1. D022 Al$_{3}$Nb, (100) surface plane, 7.6 Å film: hybrid DFT (HSE06) (remark: doubtful: it includes the strain energy of another functional's geometry) γ$_{surf}$ 2.23 J/m²
2. ordered In$_{0.5}$Al$_{0.5}$As$_{0.5}$Sb$_{0.5}$ (No. 31), (110) surface plane, 7.5 Å film: hybrid DFT (HSE06) γ$_{surf}$ 0.49 J/m²
3. TaW3Co6 (P1): hybrid DFT (HSE06) electronic density of states near the Fermi level (within about 0.4 eV) 0.529 states/eV per atom
4. GaNb (No. 141), (001) surface plane, 19.7 Å film: DFT (r2SCAN) average nearest-neighbour interatomic distance 2.579 angstrom, geometric slab thickness excluding atomic radii 17.31 angstrom, minimum distance between any two atoms 2.455 angstrom
5. AlCoPt$_{2}$ (No. 123), neutral vacant Co site, 32-atom cell: DFT (r2SCAN) electronic density of states near the Fermi level (within about 0.4 eV) 0.389 states/eV per atom, spin polarization ratio near the Fermi energy -36.05 %, net spin magnetic moment per cell 14.22 Bohr magnetons, largest local magnetic moment (spin contribution) 2.029 Bohr magnetons
6. TlCuMnSe2 (I-4m2), Bi substituting for Mn, 1 in 5: DFT (PBEsol) (remark: not the ground state) net spin magnetic moment per cell 19 Bohr magnetons, largest local magnetic moment (spin contribution) 4.001 Bohr magnetons
7. full-Heusler Co$_{2}$MnSi, Re-for-Co substitution, 1 in 16: DFT (r2SCAN) (remark: doubtful: the average over energy may be far from the value at the Fermi level itself, and can even change the other way) spin polarization ratio near the Fermi energy 85.35 %
8. Ag$_{2}$LaZn (No. 166): vdW-DF-cx electronic density of states near the Fermi level (within about 0.4 eV) 0.663 states/eV per atom